{"compound": "SrTaPt", "space_group": "P4/nmm", "method": "DFT-r2SCAN", "density of states within about 0.2 eV of the Fermi level [states/eV per atom]": 0.780, "Drude plasma energy (mean over directions) [eV]": 3.254, "Drude plasma energy (in the basal plane) [eV]": 3.844, "Drude plasma energy (along c) [eV]": 1.487, "resistivity times mean free path, ρλ (mean over directions) [10⁻¹⁶ Ω m²]": 16.80, "resistivity times mean free path, ρλ (in the basal plane) [10⁻¹⁶ Ω m²]": 12.24}
{"compound": "CoPtCu10", "space_group": "C2/m", "system": "at 6 GPa", "method": "EAM (force field)", "remark": "without LO-TO splitting", "highest zone-center phonon [cm⁻¹]": 313}
{"compound": "yuanjiangite (AuSn)", "system": "+1% uniaxial strain along [0001]", "method": "rev-vdW-DF2", "remark": "without LO-TO splitting", "highest zone-center phonon [cm⁻¹]": 145}
{"compound": "La₂Zn₂AlGa", "space_group": "#8", "method": "PET-MAD-S 1.6 (machine-learned potential)", "shear modulus (Hill average) [GPa]": 30.06, "Young's modulus (Hill average) [GPa]": 74.79, "highest zone-centre vibration of the computed cell [cm⁻¹]": 245.1, "energy of mixing from LaZnAl and LaZnGa in the Imm2 structure [meV/atom]": -0.104, "Poisson's ratio (Hill average)": 0.244, "longitudinal speed of sound in a polycrystal [km/s]": 3.815}
{"compound": "K₃RbAg₂Sb₂", "space_group": "#6", "method": "DFT-PBEsol", "electron effective mass [electron masses]": 0.35}
{"compound": "LaCuAl₃", "space_group": "#42", "method": "DFT-HSE06", "calculated band gap [eV]": 0.00}
{"compound": "tungsten diboride (WB₂)", "space_group": "#59", "method": "DFT-r2SCAN", "elastic Debye temperature [K]": 710.9}
{"compound": "ordered Ta₀.₇₅Nb₀.₂₅Se₂", "space_group": "#166", "method": "vdW-DF-cx", "volume [Å³ per atom]": 21.9}
{"compound": "InB₄N₃P₂", "space_group": "#8", "method": "SOGGA", "density of states within about 0.2 eV of the Fermi level [states/eV per atom]": 0.130}
{"compound": "ordered Ba₀.₈₇₅Sr₀.₁₂₅Si₂", "space_group": "#6", "method": "DFT-PBEsol", "formation energy [eV per atom]": -0.40}
{"compound": "Hg2Zn3CdSe6", "space_group": "P1", "method": "Stillinger-Weber (force field)", "shear modulus (Hill average) [GPa]": 25.18, "Young's modulus (Hill average) [GPa]": 66.18, "highest zone-centre vibration of the computed cell [cm⁻¹]": 316.4, "energy of mixing from HgZn2Se3 and HgCd2Se3 in the Cc structure [meV/atom]": 4.348, "Poisson's ratio (Hill average)": 0.314, "longitudinal speed of sound in a polycrystal [km/s]": 3.785}
{"compound": "ordered GaTe₀.₅S₀.₅", "space_group": "#186", "system": "+2.4% biaxial strain in the (0001) plane", "method": "PBEsol+D3(BJ)", "energy relative to the unstrained cell [meV/atom]": 8.302, "mean in-plane stress, positive in tension [GPa]": 2.143}
{"compound": "YFe₂GeSi", "space_group": "#107", "system": "-0.75% biaxial strain in the (001) plane", "method": "DFT-HSE06", "remark": "doubtful", "energy relative to the unstrained cell [meV/atom]": 1.080, "mean in-plane stress, positive in tension [GPa]": -1.865}
{"compound": "LuAlCO", "space_group": "R-3m", "method": "DFT-HSE06", "volume [Å³ per atom]": 12.7}
{"compound": "CaHgF₄", "space_group": "#123", "method": "DFT-r2SCAN", "bulk modulus [GPa]": 98}
{"compound": "Cu₄PtAl₅", "space_group": "#123", "method": "PET-MAD-S 1.6 (machine-learned potential)", "elastic constant C11 [GPa]": 119.5, "elastic constant C12 [GPa]": 126.5, "elastic constant C13 [GPa]": 118.7, "elastic constant C33 [GPa]": 171.4, "elastic constant C44 [GPa]": 87.80}